Simulation summary

Q: What does r2SCAN+rVV10 give for a bilayer of SnSSe (S-Sn-Se from the bottom) on SnSSe (Se-Sn-S from the bottom) in AcB BaC stacking (registry given bottom first, anions in caps) (remark: not checked against measurements)?
A: The energy above the AcB CbA stacking is 70.67 meV per unit cell and the interlayer gap Δz between the interfacial atomic planes is 3.781 Å.

Task: estimate the optB86b-vdW result for a bilayer of ZrSSe (S-Zr-Se from the bottom) on ZrSSe (Se-Zr-S from the bottom) midway between AcB CbA and AcB AcB stacking (registry given bottom first, anions in caps) (remark: not checked against measurements; sensitive to the choice of valence shells).
Answer: energy above the AcB CbA stacking -0.80 meV per unit cell and interlayer gap Δz between the interfacial atomic planes 3.078 Å